Computed values

When N substituting for O together with added F near the amorphous SiO<sub>2</sub>/amorphous InGaZnO<sub>4</sub> interface (structural model 2) (d<sub>int</sub> = 6.4 Å (in a-InGaZnO<sub>4</sub>, from interface #1)) is calculated with r²SCAN (remark: one site in one model; the glass itself may hold the carrier; a nearby site is lower; a lower state of another sort isn't counted; includes a wider rearrangement of the stack; an unsure charge correction; the same calculation in HSE06 missed its lab check), the E(+4/+3) − E<sub>V</sub>, with E<sub>V</sub> of amorphous InGaZnO<sub>4</sub> is 0.32 eV.
When defect complex of an oxygen vacancy and an added nitrogen atom near the a-Al<sub>2</sub>O<sub>3</sub>/a-InGaZnO<sub>4</sub> heterointerface (d<sub>int</sub> = 5.1 Å (in a-Al<sub>2</sub>O<sub>3</sub>, from interface #2)) is calculated with TASK (remark: one site in one model; a metastable level in HSE06; includes a wider rearrangement of the stack; an unsure charge correction; the same calculation in HSE06 missed its lab check), the E(+4/+3) − E<sub>V</sub>, with E<sub>V</sub> of amorphous InGaZnO<sub>4</sub> is 1.22 eV.